| compound | space group | case | functional | remark | result | experimental value |
|---|---|---|---|---|---|---|
| monoclinic AsCdP | C2 | - | HSE06 | doubtful: it includes the strain energy of another functional's geometry | enthalpy of formation -0.16 eV per atom | - |
| rhombohedral Al3N7Sc4 | R3m | - | HSE06 | - | theoretical minimum direct band gap 2.538 eV | - |
| MnAu2 | I4/mmm | on the lattice of TiAu2 | HISS | - | net magnetic moment μ 1.48 μB/atom | unstrained MnAu2 (I4/mmm): saturation moment per atom = 1.16 μB (in a saturating field, field-induced ferromagnetic state, above 20 kOe) |
| PdTe2 | P-3m1 | +1% uniaxial strain along [11-20] | HSE06 | - | DOS near E_F (about ±0.2 eV) 0.382 states/eV per atom; mean Fermi velocity ⟨v_F⟩ 7.022 10⁵ m/s; strain-induced change in total energy 0.694 meV/atom; uniaxial stress (tension positive) 0.956 GPa | - |
| orthorhombic Ga3In2P3SeTe2 | Pmm2 | - | MACE-MPA-0 (machine-learned potential) | - | Voigt–Reuss–Hill shear modulus 20.09 GPa; E_VRH 52.76 GPa; largest normal-mode wavenumber at the simulation cell's Brillouin-zone center 331.7 cm^-1; ΔH_mix relative to In2Ga3P3Se3 (Pmm2) and In2Ga3P3Te3 (Pmm2) 3.442 meV/atom; isotropic Poisson ratio (VRH) 0.313; longitudinal sound velocity v_l (polycrystalline) 3.874 km/s | - |
| tetragonal Fe2Ge2Y | I4/mmm | - | LDA | - | net magnetic moment μ 0.00 μB/atom | - |
| VZr3Ti2N6 | P-3m1 | on the lattice of HfZr3Ti2N6 | HSE06 | - | DOS near E_F (about ±0.4 eV) 0.385 states/eV per atom | - |
| tetragonal AgAlGa4S8 | P-42m | using the AgGa4AlSe8 cell parameters | PBEsol | - | theoretical minimum direct band gap 1.024 eV | - |
| monoclinic ordered Cd0.25Zn0.75Se0.5S0.25Te0.25 | Cm | - | PET-OMAD-S (machine-learned potential) | - | atomic volume 24.3 Å³/atom | - |
| hexagonal H2In2SeTe | P-6m2 | - | PET-OMat-S (machine-learned potential) | without LO-TO splitting | maximum zone-center phonon frequency (no LO-TO splitting) 708 cm^-1 | - |
| orthorhombic ordered Ba2In0.5Ga2.5Si | Imm2 | - | r²SCAN+D3(BJ)-ATM | - | atomic volume 28.4 Å³/atom | - |
| NbW5V2 | I4/mmm | - | PBEsol | - | room-temperature resistivity 4.2 μΩ cm | - |
| monoclinic HfScZr3 | Cm | - | PET-OMAD-S (machine-learned potential) | - | atomic volume 22.1 Å³/atom | - |
| monoclinic AuO2Pd | P2/m | - | r2SCAN | - | density 10.11 g/cm³; average nearest-neighbor distance ⟨d_NN⟩ 2.060 Å; mean interatomic distance between gold and its 4 nearest neighbouring atoms 2.154 Å | - |
| orthorhombic AuPd3 | Cmmm | - | LDA | - | theoretical electronic band gap 0.00 eV | - |
| tetragonal AuCu3Y2 | P4mm | - | r2SCAN | - | density 8.506 g/cm³; average nearest-neighbor distance ⟨d_NN⟩ 2.806 Å; a-axis lattice constant 3.544 Å; unit-cell edge length c 8.791 Å; average distance from the Au site to its 14 nearest neighbors 3.108 Å | - |